Computed values

MS-B86bl predicts that HfPt$_{5}$ (space group Cmmm) has a D(E) averaged from about 0.2 eV below to about 0.2 eV above E$_{F}$ of 0.765 states/eV per atom. r²SCAN-L gives Ga$_{4}$PN$_{2}$Sb (space group P$\bar{4}$m2) a D(E) averaged from about 0.2 eV below to about 0.2 eV above E$_{F}$ of 0.253 states/eV per atom. r2SCAN meta-GGA gives Pb$_{2}$GeSi$_{7}$ (space group Imm2) (fixed Sn$_{2}$GeSi$_{7}$ cell) a D(E) averaged from about 0.2 eV below to about 0.2 eV above E$_{F}$ of 0.043 states/eV per atom. WC gives Ta$_{4}$W$_{2}$Ti$_{3}$ (space group P$\bar{3}$m1) a D(E) averaged from about 0.2 eV below to about 0.2 eV above E$_{F}$ of 1.464 states/eV per atom. GGA-PBEsol gives Ag2 Be1 Se4 Sn1 (space group I-42m, #121) a D(E) averaged from about 0.2 eV below to about 0.2 eV above E$_{F}$ of 0.097 states/eV per atom, a modulus of rigidity (Hill average) of 18.27 GPa, a Young's modulus (Voigt–Reuss–Hill average) of 49.70 GPa, a single-crystal elastic constant C11 of 69.55 GPa, a single-crystal elastic constant C12 of 51.33 GPa and a single-crystal elastic constant C13 of 52.16 GPa. GGA-PBEsol gives Sn$_{2}$PbSi$_{5}$ (space group P$\bar{4}$2m) (-1.5% uniaxial deformation along [001]) a D(E) averaged from about 0.2 eV below to about 0.2 eV above E$_{F}$ of 0.026 states/eV per atom, a strain energy per atom of 1.266 meV per atom and a uniaxial stress σ (positive in tension) of -1.040 GPa. DFT-LDA predicts that Sc$_{2}$N (space group P6$_{3}$mc) (+2.4% isotropic strain within the (11$\bar{2}$0) plane) has a D(E) averaged from about 0.2 eV below to about 0.2 eV above E$_{F}$ of 0.932 states/eV per atom, a strain energy per atom of 12.80 meV per atom and an average in-plane normal stress (+ tensile, − compressive) of 5.267 GPa. r2SCAN meta-GGA gives RuNiAl$_{2}$ (space group Cmmm) a D(E) averaged from about 0.2 eV below to about 0.2 eV above E$_{F}$ of 0.218 states/eV per atom. HISS+SOC predicts that PdAu$_{2}$Sn$_{4}$ (space group R$\bar{3}$m) (+3% uniaxial deformation along [0001]) has a D(E) averaged from about 0.2 eV below to about 0.2 eV above E$_{F}$ of 0.351 states/eV per atom, a strain energy per atom of 5.566 meV per atom and a uniaxial stress σ (positive in tension) of 2.570 GPa. WC predicts that CuO (space group P4$_{2}$/mmc) has a D(E) averaged from about 0.2 eV below to about 0.2 eV above E$_{F}$ of 0.545 states/eV per atom and a mean carrier speed at the Fermi energy of 3.017 10⁵ m/s. r²SCAN+SOC predicts that Co$_{2}$RuSi$_{2}$ (space group I4/mmm) (under biaxial strain of +2% in the (001) plane, other dimensions fixed) has a D(E) averaged from about 0.2 eV below to about 0.2 eV above E$_{F}$ of 0.540 states/eV per atom, a maximum site-projected spin moment of 1.343 μ_B and a magnitude of the largest atomic orbital magnetic moment of 0.041 μ_B. r2SCAN meta-GGA predicts that Zn$_{3}$SnS$_{2}$Se$_{2}$ (space group Cmmm) has a D(E) averaged from about 0.2 eV below to about 0.2 eV above E$_{F}$ of 0.149 states/eV per atom. N12 predicts that MgAu$_{2}$Al (space group Fm$\bar{3}$m) has a D(E) averaged from about 0.2 eV below to about 0.2 eV above E$_{F}$ of 0.264 states/eV per atom and a mean carrier speed at the Fermi energy of 12.83 10⁵ m/s. vdW-DF2 predicts that WIr (space group P4/mmm) has a D(E) averaged from about 0.2 eV below to about 0.2 eV above E$_{F}$ of 0.466 states/eV per atom and a mean carrier speed at the Fermi energy of 7.552 10⁵ m/s. AM05 predicts that CrB-type VB (space group Cmcm) has a D(E) averaged from about 0.2 eV below to about 0.2 eV above E$_{F}$ of 0.306 states/eV per atom and a mean carrier speed at the Fermi energy of 4.035 10⁵ m/s. r2SCAN meta-GGA predicts that Hf2PbC (space group P63/mmc) (-1.5% biaxial strain in the (0001) plane) has a D(E) averaged from about 0.2 eV below to about 0.2 eV above E$_{F}$ of 0.397 states/eV per atom, a strain energy per atom of 7.461 meV per atom and an average in-plane normal stress (+ tensile, − compressive) of -4.193 GPa.